With DFT (PBEsol), we obtain for rhombohedral BaScB2O6 [R-3, No. 148] a density of states within about 0.2 eV of the Fermi level of 0.539 states/eV per atom, a shear modulus (Hill average) of 26.55 GPa, a Young's modulus (Hill average) of 71.89 GPa, an elastic constant C11 of 185.5 GPa, an elastic constant C12 of 75.81 GPa and an elastic constant C13 of 51.51 GPa. Calculations on orthorhombic Ti4NiAg [Cmmm, No. 65] (on the lattice of Ti4PdAg) with r2SCAN meta-GGA yield a density of states within about 0.2 eV of the Fermi level of 0.634 states/eV per atom. Calculations on monoclinic Au3Ag2 [C2/m, No. 12] (+2.4% biaxial strain in the (001) plane, other dimensions held) with DFT (PBEsol) yield a density of states within about 0.2 eV of the Fermi level of 0.269 states/eV per atom, an energy relative to the unstrained cell of 17.68 meV/atom and a mean in-plane stress, positive in tension of 6.540 GPa. Calculations on tetragonal Ti3RePd2 [P4/mmm, No. 123] with DFT-LDA yield a density of states within about 0.2 eV of the Fermi level of 0.951 states/eV per atom. Calculations on tetragonal VGeO4 [I-4, No. 82] with DFT-LDA yield a density of states within about 0.2 eV of the Fermi level of 0.555 states/eV per atom, a spin polarisation near the Fermi level of 99.72 % and a largest spin moment on one atom of 0.875 μB. Calculations on orthorhombic La2PdGa [Amm2, No. 38] with r2SCAN meta-GGA yield a density of states within about 0.2 eV of the Fermi level of 1.051 states/eV per atom, a mean Fermi velocity of 2.491 10⁵ m/s, a shear modulus (Hill average) of 10.58 GPa, a Young's modulus (Hill average) of 29.95 GPa, a Poisson's ratio (Hill average) of 0.416 and a longitudinal speed of sound in a polycrystal of 3.231 km/s. With r2SCAN meta-GGA, we obtain for Heusler ZrRu2Sn (+1% biaxial strain in the (001) plane, other dimensions held) a density of states within about 0.2 eV of the Fermi level of 0.090 states/eV per atom, an energy relative to the unstrained cell of 4.981 meV/atom and a mean in-plane stress, positive in tension of 4.681 GPa. Calculations on tetragonal Y4RuZn3 [P4/mmm, No. 123] with r2SCAN-L yield a density of states within about 0.2 eV of the Fermi level of 0.804 states/eV per atom.